First-principles data

We ran r2SCAN meta-GGA on monoclinic SnTaF7 in P2_1/m and found that its field gradient Vzz (Sn) is -10.5 ×10²¹ V/m², its field gradient's asymmetry (Sn) is 0.42, its field gradient Vzz (Ta) is 17.9 ×10²¹ V/m², its field gradient's asymmetry (Ta) is 0.77, its quadrupole coupling size (Ta) is 1369 MHz and its highest NQR line (Ta) is 275 MHz.